When an In atom (neighbours O at 2.10, 2.11, 2.12, 2.18 and 2.19 Å; nearest metal Zn at 3.03 Å; 5.19 Å from the defect) at an O vacancy with one H 2.5 Å away (charge 0; as H on metal; the missing O was bonded to 1 In, 1 Ga and 2 Zn; the metals nearest to the vacant site are Ga at 1.8 Å, Zn at 2.1 Å, In at 2.4 Å, Zn at 2.5 Å and Ga at 3.3 Å) in amorphous mixed oxide of indium, gallium and zinc in the atomic proportions 1:1:4 is calculated with LAK on r2SCAN geometries (remark: a learned potential made the glass; this form is never the stable one in HSE06), the local s spin magnetization inside the PAW sphere is 0.001 electrons, the p spin population ρ_p inside the atom's PAW sphere is 0.001 electrons and the local d spin magnetization in the PAW sphere is 0.001 electrons.
We ran LAK on r2SCAN geometries on a Zn atom (neighbours O at 1.98, 1.98 and 2.00 Å; H at 1.62 Å; nearest metal Zn at 2.71 Å; 1.62 Å from the defect) at an O vacancy with one H 2.9 Å away (charge 0; as H on metal; the missing O was bonded to 3 In; the metals nearest to the vacant site are In at 2.1 Å, In at 2.5 Å, In at 2.6 Å, Ga at 2.7 Å and Ga at 3.1 Å) in amorphous mixed oxide of indium, gallium and zinc in the atomic proportions 2:1:3 (remark: a learned potential made the glass; the structure isn't a minimum in HSE06; it may ionize in a larger cell; this form is never the stable one in HSE06) and found that its local s spin magnetization inside the PAW sphere is 0.002 electrons, its p spin population ρ_p inside the atom's PAW sphere is 0.005 electrons and its local d spin magnetization in the PAW sphere is 0.001 electrons.
When an In atom (neighbours O at 2.06, 2.22, 2.31 and 2.41 Å; H at 1.88 Å; nearest metal Ga at 3.28 Å; 1.77 Å from the defect) at an O vacancy with one H 2.9 Å away (charge 0; as H on metal; the missing O was bonded to 3 In and 1 Ga; the metals nearest to the vacant site are In at 1.8 Å, In at 2.2 Å, Ga at 2.2 Å, In at 3.4 Å and In at 3.6 Å) in InGaZnO4 in the amorphous state is calculated with HSE06 on r2SCAN geometries (remark: a learned potential made the glass; it may ionize in a larger cell; this form is never the stable one in HSE06), the local s spin magnetization inside the PAW sphere is 0.054 electrons, the p spin population ρ_p inside the atom's PAW sphere is 0.046 electrons and the local d spin magnetization in the PAW sphere is 0.009 electrons.
We ran LAK on r2SCAN geometries on an In atom (neighbours O at 2.02, 2.03, 2.09 and 2.13 Å; nearest metal Zn at 3.19 Å; 5.48 Å from the defect) at an O vacancy with one H 3.4 Å away (charge 0; as H on metal; the missing O was bonded to 1 Ga and 3 Zn; the metals nearest to the vacant site are Zn at 1.8 Å, Ga at 1.8 Å, Zn at 2.9 Å, Zn at 3.4 Å and Zn at 3.4 Å) in amorphous mixed oxide of indium, gallium and zinc in the atomic proportions 1:1:2 (remark: a learned potential made the glass; this form is never the stable one in HSE06) and found that its local s spin magnetization inside the PAW sphere is 0.001 electrons, its p spin population ρ_p inside the atom's PAW sphere is 0.001 electrons and its local d spin magnetization in the PAW sphere is 0.000 electrons.
We ran LAK on r2SCAN geometries on an O atom (neighbours Zn at 1.91 Å (which has 4 O), Ga at 1.94 Å (4 O), Zn at 2.14 Å (5 O), In at 2.15 Å (6 O); 3.27 Å from the defect) at an O vacancy with two H 2.4 and 2.7 Å away (charge +1; as H2; the missing O was bonded to 1 In, 1 Ga and 1 Zn; the metals nearest to the vacant site are Ga at 2.0 Å, Zn at 2.0 Å, In at 2.9 Å, Ga at 3.1 Å and Ga at 3.2 Å) in amorphous In-Ga-Zn oxide (In:Ga:Zn = 1:2:1) (remark: a learned potential made the glass; this form is never the stable one in HSE06) and found that its local s spin magnetization inside the PAW sphere is 0.003 electrons and its p spin population ρ_p inside the atom's PAW sphere is 0.042 electrons.
We ran r2SCAN on a Ga atom (neighbours O at 1.81, 1.82, 1.82 and 1.93 Å; nearest metal Ga at 2.87 Å; 3.09 Å from the defect) at an O vacancy with one H 2.2 Å away (charge 0; as H on metal; the missing O was bonded to 2 Ga and 1 Zn; the metals nearest to the vacant site are Ga at 1.8 Å, Ga at 2.0 Å, Zn at 2.4 Å, Ga at 3.1 Å and Ga at 3.1 Å) in non-crystalline Ga-Zn oxide of metal composition Ga:Zn = 5:1 (remark: a learned potential made the glass; this form is never the stable one in HSE06) and found that its local s spin magnetization inside the PAW sphere is -0.002 electrons, its p spin population ρ_p inside the atom's PAW sphere is -0.003 electrons and its local d spin magnetization in the PAW sphere is 0.000 electrons.
We ran LAK on r2SCAN geometries on an H atom (neighbours Zn at 1.67 Å (which has 3 O), Zn at 1.69 Å (3 O); nearest O at 2.79 and 2.87 Å) at an O vacancy holding one H (charge 0; as H on metal; the missing O was bonded to 1 Ga and 2 Zn; nearest metals Ga at 1.8 Å, Zn at 1.9 Å, Zn at 1.9 Å, Zn at 3.2 Å and Zn at 3.3 Å) in non-crystalline Ga-Zn oxide of metal composition Ga:Zn = 1:5 (remark: a learned potential made the glass; it may ionize in a larger cell; this form is never the stable one in HSE06) and found that its local s spin magnetization inside the PAW sphere is 0.035 electrons.
We ran HSE06 on r2SCAN geometries on a Ga atom (neighbours O at 1.84, 1.86, 1.87 and 2.18 Å; H at 2.05 Å; nearest metal Ga at 2.89 Å; 1.92 Å from the defect) at an O vacancy holding one H (charge 0; as H on metal; the missing O was bonded to 2 In and 2 Ga; nearest metals Ga at 1.9 Å, Ga at 2.1 Å, In at 2.2 Å, In at 2.6 Å and Ga at 3.4 Å) in non-crystalline In-Ga oxide of metal composition In:Ga = 2:1 (remark: a learned potential made the glass; the structure isn't a minimum in HSE06; it may ionize in a larger cell; this form is never the stable one in HSE06) and found that its local s spin magnetization inside the PAW sphere is 0.016 electrons, its p spin population ρ_p inside the atom's PAW sphere is 0.018 electrons and its local d spin magnetization in the PAW sphere is 0.009 electrons.
We ran LAK on r2SCAN geometries on a Zn atom (neighbours O at 1.91, 1.93, 2.11 and 2.48 Å; nearest metal Ga at 2.87 Å; 1.88 Å from the defect) at an O vacancy (charge +1; the missing O was bonded to 1 Ga and 2 Zn; nearest metals Ga at 1.6 Å, Zn at 1.9 Å, Zn at 2.1 Å, Ga at 2.9 Å and Zn at 3.4 Å) in non-crystalline Ga-Zn oxide of metal composition Ga:Zn = 1:2 (remark: a learned potential made the glass; this form is never the stable one in HSE06) and found that its local s spin magnetization inside the PAW sphere is 0.003 electrons, its p spin population ρ_p inside the atom's PAW sphere is 0.024 electrons and its local d spin magnetization in the PAW sphere is 0.026 electrons.
We ran HSE06 on r2SCAN geometries on an O atom (neighbours Ga at 1.89 Å (which has 3 O), Ga at 1.91 Å (4 O), Ga at 1.92 Å (4 O); 3.58 Å from the defect) at an O vacancy holding one H (charge 0; as H on metal; the missing O was bonded to 4 Ga; nearest metals Ga at 1.7 Å, Ga at 2.2 Å, Ga at 2.2 Å, Ga at 2.3 Å and Ga at 3.4 Å) in Ga2O3 in the amorphous state (remark: a learned potential made the glass; this form is never the stable one in HSE06) and found that its local s spin magnetization inside the PAW sphere is 0.011 electrons and its p spin population ρ_p inside the atom's PAW sphere is 0.054 electrons.
We ran HSE06 on r2SCAN geometries on an In atom (neighbours O at 2.13, 2.20, 2.23 and 2.27 Å; H at 1.79 Å; nearest metal Ga at 2.97 Å; 1.79 Å from the defect) at an O vacancy with one H 2.7 Å away (charge 0; as H on metal; the missing O was bonded to 1 In, 1 Ga and 2 Zn; the metals nearest to the vacant site are Ga at 1.7 Å, In at 2.0 Å, Zn at 2.8 Å, Zn at 3.0 Å and Zn at 3.0 Å) in amorphous mixed oxide of indium, gallium and zinc in the atomic proportions 3:1:2 (remark: a learned potential made the glass; it may ionize in a larger cell; this form is never the stable one in HSE06) and found that its local s spin magnetization inside the PAW sphere is 0.020 electrons, its p spin population ρ_p inside the atom's PAW sphere is 0.057 electrons and its local d spin magnetization in the PAW sphere is 0.015 electrons.
When an In atom (neighbours O at 2.06, 2.09, 2.14, 2.16 and 2.33 Å; nearest metal In at 3.23 Å; 7.03 Å from the defect) at an O vacancy holding one H (charge 0; as H on metal; the missing O was bonded to 2 Ga and 1 Zn; nearest metals Ga at 1.7 Å, Zn at 2.0 Å, Ga at 2.3 Å, Zn at 3.2 Å and Ga at 3.3 Å) in amorphous In-Ga-Zn oxide (In:Ga:Zn = 1:3:6) is calculated with r2SCAN (remark: a learned potential made the glass; this form is never the stable one in HSE06), the local s spin magnetization inside the PAW sphere is 0.003 electrons, the p spin population ρ_p inside the atom's PAW sphere is 0.002 electrons and the local d spin magnetization in the PAW sphere is 0.001 electrons.
When a Zn atom (neighbours O at 1.87 and 1.90 Å; nearest metal Zn at 2.64 Å; 2.28 Å from the defect) with the most spin in its sphere at an O vacancy holding one H (charge 0; as H on metal; the missing O was bonded to 1 In and 3 Zn; nearest metals Zn at 2.0 Å, Zn at 2.3 Å, Zn at 2.3 Å, In at 2.4 Å and Zn at 2.7 Å) in non-crystalline In-Zn oxide of metal composition In:Zn = 1:2 is calculated with LAK on r2SCAN geometries (remark: a learned potential made the glass; it may ionize in a larger cell; this form is never the stable one in HSE06), the local s spin magnetization inside the PAW sphere is 0.069 electrons, the p spin population ρ_p inside the atom's PAW sphere is 0.061 electrons and the local d spin magnetization in the PAW sphere is 0.013 electrons.
When an H atom (neighbours Ga at 1.69 Å (which has 2 O), Zn at 1.83 Å (4 O); nearest O at 2.58 and 2.77 Å) at an O vacancy holding one H (charge 0; as H on metal; the missing O was bonded to 2 Ga and 1 Zn; nearest metals Zn at 1.7 Å, Ga at 2.1 Å, Ga at 2.5 Å, Ga at 3.0 Å and Ga at 3.2 Å) in non-crystalline Ga-Zn oxide of metal composition Ga:Zn = 2:1 is calculated with r2SCAN (remark: a learned potential made the glass; it may ionize in a larger cell; this form is never the stable one in HSE06), the local s spin magnetization inside the PAW sphere is 0.027 electrons.